| formula | symmetry | system | theory | remark | substitution energy [eV] |
|---|---|---|---|---|---|
| SnSi₅Ge₆ | P2, monoclinic | Sb_Ge (next to 3 Si and 1 Sn), on 1 of 12 sublattice sites | r2SCAN meta-GGA | doubtful | 1.03 |